When Sb on Si's site next to interstitial N in diamond cubic Si [Fd-3m] (charge +2, Cs symmetry, local vibrational mode: the highest of 2, mainly a stretch of Si-N) is calculated with DFT-r2SCAN, the ω_harm is 877 cm^-1, the vibrational wavenumber in the harmonic approximation using a cell with 64 sites and a single k point is 883 cm^-1, the harmonic frequency ω with nitrogen-15 substituted for the defect's nitrogen-14 atom is 855 cm^-1 and the wavenumber ν̃ in the harmonic approximation (Si-30 replacing one Si-28 atom 1.70 Å away from the defect's N) is 870 cm^-1.

We ran rev-vdW-DF2 on the band of the symmetric C-H stretch of CH3 bonded to N (3 modes per cell) at the reacting site after the step O-H* + Hf(NEtMe)4 → O-Hf(NEtMe)3* + HNEtMe on α-cristobalite SiO2(101) with 4.9 single silanols per nm² (1.6 nm² cell) (remark: such values missed their lab check in r2SCAN+rVV10; the product may have lower forms) and found that its intensity-weighted mean harmonic frequency is 2851 cm^-1.